DFT results

crystal & system & theory & remark & transition level above valence band of amorphous HfO2 (+1/-1) [eV] \\
\hline
extra H atom at an interstitial site near the amorphous HfO2/amorphous Al2O3 interface & amorphous HfO2 layer, 2.7 Å away from interface 1, bonded to 1 oxygen when the charge is +1 and to 2 hafnium when it is -1 & TASK & one site in one model; includes a wider rearrangement of the stack; its depth differs with its charge; the same calculation in HSE06 missed its lab check & 2.96 \\